Computed values

zinc-blende GeSi (F-43m), La on Ge's site, in the growth that favours it most | r2SCAN with HSE06 band edges | formation energy with the Fermi level at midgap 4.53 eV
orthorhombic O16Sn7Ti (Immm), Sb substitutional on Sn, Wyckoff 4j, x = 0.5, y = 0, z = 0.38 | r2SCAN with HSE06 band edges (remark: further charges may be stable) | transition level ε(+1/0) measured down from the CBM 0.43 eV
monoclinic Al2Cu2SSe3 (C2) | r²SCAN | hole effective mass including the polaron correction 0.89 m_e
Ba2RhZrO6 (Fm-3m) | HSE | theoretical band gap 0.54 eV
orthorhombic K2O3Ti (Cmcm), Cl substitutional on O, growth environment most conducive to this defect, lattice site 4c (0, 0.84, 0.25) | r2SCAN with HSE06 band edges | formation energy with the Fermi level at midgap 0.74 eV
tetragonal AsEu2MoO8 (I-4) | HSE | theoretical band gap 0.18 eV
monoclinic Au2Cu3Zn2 (C2/m) | r²SCAN | zz component of the Au electric-field-gradient tensor in its principal axis system -15.0 ×10²¹ V/m² | EFG asymmetry parameter η at the Au site 0.50 | Au quadrupolar coupling magnitude 198 MHz | highest nuclear quadrupole resonance frequency of gold 103 MHz
LiSbF6 (R-3), Mo on Sb's site, in the growth that favours it most | r2SCAN with HSE06 band edges | formation energy with the Fermi level at midgap -0.55 eV
monoclinic AuGaS2 (Cc) | r²SCAN | Au rms displacement from equilibrium along a, ⟨u_a²⟩^(1/2), at 298 K 0.114 Å | √⟨u_b²⟩ of Au at 298 K 0.123 Å | root-mean-square displacement of gold along the c axis at 298 K 0.137 Å | Ga rms displacement from equilibrium along a, ⟨u_a²⟩^(1/2), at 298 K 0.098 Å | √⟨u_b²⟩ of Ga at 298 K 0.110 Å | root-mean-square displacement of gallium along the c axis at 298 K 0.109 Å
Ac2AgIrO8 (P-1) | r²SCAN | zz component of the Ag electric-field-gradient tensor in its principal axis system -5.61 ×10²¹ V/m² | EFG asymmetry parameter η at the Ag site 0.18 | zz component of the Ir electric-field-gradient tensor in its principal axis system 16.1 ×10²¹ V/m² | EFG asymmetry parameter η at the Ir site 0.59
triclinic O11Pb2Se2V2 (P-1), r²SCAN-relaxed geometry | G0W0@HSE06 | theoretical band gap 4.32 eV [measured: O11Pb2Se2V2 (triclinic): band gap 2.39 eV]
EuAl2Se2S2 (Cccm) | r2SCAN + SOC | orbital moment per Eu atom (M ∥ a) -0.011 Bohr magnetons | μ_orb of Eu (spins ∥ c) -0.006 Bohr magnetons